| Crystal | Space group | System | Method | Remark | Result |
|---|---|---|---|---|---|
| tetragonal BaRhAl4Si2 | No. 123 | - | DFT-HSE06 | without LO-TO splitting | ω_max(Γ) 417 cm^-1 |
| tetragonal MgCu2SiSe4 | No. 121 | - | PBEsol+D3(BJ)-ATM | - | enthalpy of formation -0.47 eV atom⁻¹ |
| monoclinic Cu2HgSiSeS2Te | No. 8 | -1.5% axial strain in the [100] direction | TPSSh | - | theoretical bandgap 1.00 eV |
| tetragonal MoIr | No. 123 | - | PBEsol+DMFT | - | max. long-lived d moment (PM state) 0.076 Bohr magnetons; largest equal-time local magnetic moment of any d shell 1.754 Bohr magnetons; m*/m_band 1.069 |
| orthorhombic InGaAl2N4 | No. 38 | - | DFT (LDA) | doubtful: it includes the strain energy of another functional's geometry | enthalpy of formation -1.23 eV atom⁻¹ |
| PdBr4 | I41md | - | rev-vdW-DF2 | - | DOS near E_F (about ±0.2 eV) 1.155 states/eV per atom |
| tetragonal Ga3N2As | No. 119 | - | DFT-PBEsol | - | atomic volume 14.5 A^3/atom |
| monoclinic PbN3Cl | No. 11 | - | DFT-PBEsol | - | Debye temperature from elastic constants 249.0 K |
| cubic Hf2RuZn | No. 225 | - | DFT (LDA) | without LO-TO splitting | ω_max(Γ) 180 cm^-1 |
| rhombohedral MgLa2ZrO6 | No. 148 | using the MgLa2TiO6 cell parameters | SOGGA | without LO-TO splitting | ω_max(Γ) 783 cm^-1 |
| cubic RbTaF3 | No. 221 | -2.25% (001) biaxial strain, out-of-plane dimension fixed | DFT-r2SCAN | - | DOS near E_F (about ±0.2 eV) 1.023 states/eV per atom; strain energy 9.851 meV per atom; average in-plane stress (tensile positive) -4.925 GPa |
| monoclinic MgHg2Se3 | No. 8 | - | rSCAN | - | theoretical bandgap 0.47 eV |